First-principles data

According to r²SCAN, Hf_Ti in TiW7 intermetallic (space group P4/mmm, no. 123) (substitution level 1/4) has an energy of substitution of 0.62 eV.
According to HSE06, Se substituting for Te (next to 1 Ag and 2 In) in AgIn5Te8 (space group P-42m) (1 in 16) has an energy of substitution of -0.23 eV.
At the HSE06 level, Au_Zr in 1T-ZrTe2 (substitution level 1/9) (remark: doubtful: it includes the strain energy of another functional's geometry) shows an energy of substitution of 4.17 eV.
According to r²SCAN, Si substituting for Al (12-fold site) in Al3C (space group R-3m) (1 in 21) has an energy of substitution of 0.30 eV.
According to r²SCAN, Bi_Ge (site 2 of 3) in SnGeSe2 (space group P3m1, no. 156) (substitution level 1/9) has an energy of substitution of 0.26 eV.
According to TM, Y substituting for Zr in ZrGeSSe3 (space group Cmc21) (1 in 6) (remark: doubtful: it includes the strain energy of another functional's geometry) has an energy of substitution of 0.10 eV.
At the PBEsol level, B_C in molybdenum platinum carbide (Mo2PtC) (space group P-3m1, no. 164) (substitution level 1/9) shows an energy of substitution of -0.09 eV.
According to r²SCAN+SOC, Pb_Ge in Sc2GeTe4 (space group C2/m, no. 12) (substitution level 1/5) (remark: doubtful: it includes the strain energy of another functional's geometry) has an energy of substitution of -0.69 eV.
At the r²SCAN+rVV10 level, Pd_Pt (site 3 of 4) in HfPt9Zn2 intermetallic (space group P4/mmm, no. 123) (substitution level 1/18) shows an energy of substitution of 0.09 eV.
At the PET-OMAD-S (machine-learned potential) level, Cd substituting for Ag (4-fold site) in Ba2Ag3GaSn4 (space group P-4m2) (1 in 12) shows an energy of substitution of -0.09 eV.
According to PET-OMAD-S (machine-learned potential), Ta substituting for W in W2ReO9 (space group Cmmm) (1 in 4) has an energy of substitution of -1.70 eV.
According to PET-OMat-S (machine-learned potential), N_S (next to 2 Cd and 2 Hg) in cadmium mercury zinc sulfide (Cd2HgZnS4) (space group P-4m2, no. 115) (substitution level 1/16) has an energy of substitution of 3.14 eV.
According to PET-OMAD-S (machine-learned potential), Sc_Y (site 1 of 3) in Y5Ag intermetallic (space group P4/mmm, no. 123) (substitution level 1/20) has an energy of substitution of 0.12 eV.
At the PET-OMat-S (machine-learned potential) level, In substituting for Sn in Zn2Sn2PSb3 (space group C2) (1 in 8) shows an energy of substitution of -0.01 eV.
At the r²SCAN+rVV10 level, Cd_Zn in Sc2RuZn4 intermetallic (space group P4/nmm, no. 129) (substitution level 1/16) shows an energy of substitution of 0.55 eV.
According to AM05, Se_O in α-cristobalite GeO2 (substitution level 1/16) (remark: doubtful: it includes the strain energy of another functional's geometry) has an energy of substitution of 2.65 eV.